Simulation summary

hydroxylated α-Al2O3(0001) surface with 15.3 bridging OH groups per nm², band of the Al-O stretch of O bonded to two Al and Hf (mixed with the bend of CH bonded to two C; one mode per cell) at the reacting site after the step O-H* + Hf(MeCp)2Me(OMe) → O-Hf(MeCp)2(OMe)* + CH4, slab model with a cell area of 1.4 nm² by PBEsol (remark: the product may have lower forms) => bond length averaged over the stretching bonds 1.821 Å
Q³ α-cristobalite SiO2(101) surface (4.9 SiOH nm⁻²), band of the Si-O stretch of OH bonded to Si (mixed with the motion of the slab's own bonds; the lower in wavenumber of 2 such; one mode per cell) at the reacting site after the step O-SiMe3* + HfCl4 → O-HfCl3* + SiMe3Cl (earlier: SiMe3(NMe2) binds at O-H and loses NMe2 as HNMe2), slab model with a cell area of 1.6 nm² by PBEsol (remark: the product may have lower forms) => bond length averaged over the stretching bonds 1.643 Å
hydroxylated wurtzite ZnO(0001) (5.6 bridging OH/nm²), band of the O-H stretch of weakly hydrogen-bonded OH bonded to three Zn (one mode per cell) at the reacting site after the step O-H* + SiMe3(NMe2) → O-SiMe3* + HNMe2, slab model with a cell area of 1.1 nm² by PBEsol (remark: the slab has an unscreened polarization field; the product may have lower forms) => bond length averaged over the stretching bonds 0.973 Å
bare Ru(0001), band of the Al-C stretch of CH3 bonded to Al (one mode per cell) at the reacting site before the step AlMe2* → AlMe* + Me* (earlier: AlMe3 monomer dissociates at its bond to Me), 1.0 nm² cell by r2SCAN+rVV10 (remark: one Me had left the Al atom beforehand, which the equation doesn't show; other bonds also changed, which the equation doesn't show) => bond length averaged over the stretching bonds 1.952 Å, bond-parallel Cartesian force constant k∥ between the two bonded atoms 11.8 eV/Å²
a-InGaZnO4 (6.9 OH/nm²), band of the Al-O stretch of OH bonded to Al and In (2 modes per cell) at the reacting site before the step O-H* + O-AlMe2* → (O)2AlMe* + CH4 (earlier: AlMe3 monomer binds at O-H and loses Me as CH4), slab model with a cell area of 1.2 nm² by r2SCAN+rVV10 (remark: one small patch, and a learned potential made the glass) => bond length averaged over the stretching bonds 1.857 Å
Si0.5Ge0.5(100), with OH on each dimer's Si and H on its Ge, on alternate sides of the row, band of the O-H stretch of OH bonded to Si (2 modes per cell) at the reacting site before the step O-H* + Hf(NMe2)4 → O-Hf(NMe2)3* + HNMe2, 1.2 nm² cell by rev-vdW-DF2 (remark: one random arrangement of the alloy) => bond length averaged over the stretching bonds 0.973 Å
clean GaN(10-10), band of the antisymmetric C-H stretch of CH3 bonded to N (the highest in wavenumber of 3 such; 2 modes per cell) at the reacting site after the step Hf(NMe2)4 → Hf(NMe2)3* + NMe2*, slab model with a cell area of 1.0 nm² by rev-vdW-DF2 (remark: the product may have lower forms) => bond length averaged over the stretching bonds 1.097 Å
H/Si(110) (H-capped everywhere but the reacting site), band of the Si-H stretch of SiH bonded to three Si (the lower in wavenumber of 2 such; one mode per cell) at the reacting site after the step SiH3CH3(g) → SiH3* + CH3* (at two bonded surface atoms (bare Si and bare Si)), slab model with a cell area of 1.3 nm² by PBEsol (remark: the product may have lower forms) => bond length averaged over the stretching bonds 1.510 Å
pristine m-HfO2(-111) surface, band of the antisymmetric Hf-O stretch of O bonded to four Hf (mixed with the antisymmetric Hf-O stretch of O bonded to three Hf; one mode per cell) at the reacting site after the step HfCl4 → HfCl3* + Cl*, slab model with a cell area of 1.3 nm² by rev-vdW-DF2 (remark: the product may have lower forms) => bond length averaged over the stretching bonds 2.239 Å
β-Si3N4(0001) with NH2 and NH coverages of 6.0 and 6.0 nm⁻², band of the antisymmetric N-H stretch of weakly hydrogen-bonded NH2 bonded to Si (3 modes per cell) at the reacting site before the step N-H* + Ru(EtCp)(dmpd) → N-Ru(EtCp)* + Hdmpd (dmpd = 2,4-dimethylpentadienyl), slab model with a cell area of 1.5 nm² by r2SCAN+rVV10 => bond length averaged over the stretching bonds 1.011 Å, bond-parallel Cartesian force constant k∥ between the two bonded atoms 41.8 eV/Å², d(H···N) 2.24 Å
clean (111) surface of rhodium, band of the Co-C stretch of C bonded to Co, O and three Rh (mixed with the symmetric Rh-C stretch of C bonded to Co, O and three Rh; the higher in wavenumber of 2 such; one mode per cell) at the reacting site after the step CoCp(CO)2 → Co(C5H5)(CO)* + CO*, slab model with a cell area of 1.0 nm² by r2SCAN+rVV10 (remark: the product may have lower forms) => bond length averaged over the stretching bonds 1.824 Å, bond-parallel Cartesian force constant k∥ between the two bonded atoms 8.3 eV/Å², contribution of the assigned motion to the band 34 %
H-terminated Ge(100)-(2×1) (one H per dimer atom), band of the antisymmetric N-C stretch of CH3 bonded to N (3 modes per cell) at the reacting site after the step Ge-H* + Hf(NMe2)4 → Ge-Hf(NMe2)3* + HNMe2, slab model with a cell area of 1.3 nm² by rev-vdW-DF2 (remark: the product may have lower forms) => bond length averaged over the stretching bonds 1.453 Å
clean (110) surface of molybdenum, band of the antisymmetric W-Cl stretch of Cl bonded to Mo and W (one mode per cell) at the reacting site before the step WCl4* → WCl3* + Cl* (earlier: WCl5 dissociates at its bond to Cl), slab model with a cell area of 1.1 nm² by r2SCAN+rVV10 => bond length averaged over the stretching bonds 2.394 Å, bond-parallel Cartesian force constant k∥ between the two bonded atoms 7.8 eV/Å²
AlN(10-10) surface with each top-layer Al capped by one OH and each top-layer N by one H, band of the C-H stretch of CH3 bonded to N (the 3rd highest in wavenumber of 3 such; one mode per cell) at the reacting site after the step O-H* + Hf(NMe2)4 → O-Hf(NMe2)3* + HNMe2, slab model with a cell area of 0.9 nm² by r2SCAN+rVV10 (remark: the product may have lower forms) => bond length averaged over the stretching bonds 1.106 Å